{"formula": "orthorhombic La3 Rh1 Sn2", "sg": "Pnma", "xc": "r²SCAN", "DOS(EF) (with SOC) [per eV per atom]": 0.14}
{"formula": "tetragonal Au1 In2 Ti5", "sg": "I4/mmm", "xc": "r²SCAN", "DOS(EF) (with SOC) [per eV per atom]": 0.74}
{"formula": "orthorhombic Ba1 Pt1 Sn2", "sg": "Cmcm", "xc": "r²SCAN", "DOS(EF) (with SOC) [per eV per atom]": 0.38}
{"formula": "HfRuSn", "sg": "Pnma", "xc": "r²SCAN", "DOS(EF) (with SOC) [per eV per atom]": 0.18}